Relaxed structures from a DFT study of gaseous La(NMe2)2(OH); name: bis(dimethylamido)(hydroxo)lanthanum

They can include metastable forms and fragments. An ion may have rearranged or come apart. Learned potentials proposed many of the starting structures.

The neutral form of La(NMe2)2(OH) (4 C, 13 H, 1 La, 2 N and 1 O atoms, singlet), relaxed in ωB97X-D3(BJ):
21
pbc="F F F"
La -0.826 0.714 0.191
C -0.379 1.205 -2.876
N 0.188 0.346 -1.854
C 1.229 -0.495 -2.397
H -0.843 0.637 -3.71
H 0.369 1.887 -3.332
H -1.177 1.85 -2.451
H 2.068 0.093 -2.828
H 0.86 -1.159 -3.207
H 1.657 -1.145 -1.614
C 0.933 -1.404 1.688
N -0.126 -0.479 2.029
C -0.471 -0.537 3.43
H 1.88 -1.205 2.235
H 0.667 -2.465 1.881
H 1.179 -1.336 0.606
H -1.28 0.177 3.658
H -0.822 -1.545 3.74
H 0.387 -0.285 4.089
O -2.41 2.233 0.382
H -3.082 2.912 0.34

The cation of La(NMe2)2(OH) (4 C, 13 H, 1 La, 2 N and 1 O atoms, charge +1, doublet), relaxed in ωB97X-D3(BJ):
21
pbc="F F F"
La -0.253 1.772 0.696
C -0.44 0.599 -2.605
N 0.491 0.676 -1.507
C 1.674 -0.126 -1.674
H -0.698 -0.455 -2.817
H 0.027 1.005 -3.522
H -1.356 1.162 -2.38
H 2.153 0.067 -2.65
H 1.394 -1.197 -1.656
H 2.398 0.055 -0.866
C 1.139 -0.515 2.063
N -0.23 -0.195 1.709
C -1.179 -1.229 2.077
H 1.282 -0.661 3.15
H 1.518 -1.421 1.551
H 1.83 0.314 1.775
H -2.196 -0.93 1.781
H -0.948 -2.19 1.579
H -1.182 -1.413 3.167
O -2.25 2.241 0.148
H -3.174 2.44 -0.019

The anion of La(NMe2)2(OH) (4 C, 13 H, 1 La, 2 N and 1 O atoms, charge -1, doublet), relaxed in ωB97X-D3(BJ):
21
pbc="F F F"
La -0.169 -0.579 1.413
C -2.05 -2.264 -0.596
N -1.404 -0.978 -0.544
C -1.549 -0.26 -1.779
H -3.152 -2.197 -0.755
H -1.653 -2.922 -1.405
H -1.906 -2.816 0.355
H -1.027 0.712 -1.729
H -2.613 -0.045 -2.036
H -1.125 -0.81 -2.653
C 2.632 1.486 0.917
N 1.218 1.234 0.909
C 0.471 2.351 0.395
H 2.915 2.358 1.553
H 3.177 0.609 1.309
H 3.041 1.698 -0.099
H 0.606 3.285 0.988
H 0.727 2.605 -0.662
H -0.618 2.137 0.407
O 1.041 -2.381 1.899
H 1.439 -3.222 2.115

The neutral form of La(NMe2)(OH) (2 C, 7 H, 1 La, 1 N and 1 O atoms, doublet), relaxed in ωB97X-D3(BJ):
12
pbc="F F F"
La -0.856 -0.349 1.985
C -0.964 1.287 -0.645
N -0.164 0.225 -0.076
C 0.88 -0.22 -0.971
H -1.48 0.982 -1.569
H -1.755 1.607 0.057
H -0.374 2.187 -0.877
H 1.456 -1.024 -0.505
H 1.58 0.593 -1.222
H 0.475 -0.603 -1.92
O 0.327 -1.981 2.72
H 0.875 -2.703 3.021

The cation of La(NMe2)(OH) (2 C, 7 H, 1 La, 1 N and 1 O atoms, charge +1, singlet), relaxed in ωB97X-D3(BJ):
12
pbc="F F F"
La -1.049 -0.407 1.829
C -0.98 1.223 -0.684
N -0.172 0.179 -0.074
C 0.987 -0.195 -0.869
H -1.392 0.921 -1.654
H -1.852 1.478 -0.046
H -0.423 2.156 -0.823
H 1.551 -0.977 -0.358
H 1.652 0.661 -1.028
H 0.686 -0.575 -1.852
O 0.199 -1.894 2.616
H 0.793 -2.571 2.942

The anion of La(NMe2)(OH) (2 C, 7 H, 1 La, 1 N and 1 O atoms, charge -1, singlet), relaxed in ωB97X-D3(BJ):
12
pbc="F F F"
La 1.394 -1.71 -0.643
C -0.211 1.166 0.138
N -0.272 -0.276 0.101
C -1.543 -0.748 0.598
H -0.998 1.635 -0.48
H 0.756 1.517 -0.239
H -0.332 1.565 1.162
H -1.726 -0.444 1.645
H -1.593 -1.845 0.571
H -2.394 -0.373 0
O 3.055 -0.441 -1.268
H 3.864 -0.045 -1.584
